DFT results

formula & system & functional & remark & vertical (-1 → 0) level relative to the valence band maximum of 4H-SiC [eV] & E(q = 0, geometry of q = -1) − E(q = 0, relaxed geometry) [eV] & total mass-weighted displacement, 0/-1 [amu^½ Å] \\
\hline
C on Si's site near the interface of nitrided SiO2 on the polar faces of 4H-SiC & 1.9 Å into the amorphous SiO2 from interface 2, the C face, (000-1), of 4H-SiC against nitrided SiO2, at a site bonded to 4 O & HSE06 hybrid DFT & one site in one model; includes a wider rearrangement of the stack; its rebonding leaves an atom further out short of a bond; involves a charge that breaks a bond of the interface's own; not converged with the cell's size; this method missed its lab check; includes rebonding & 0.07 & 1.88 & 21.8 \\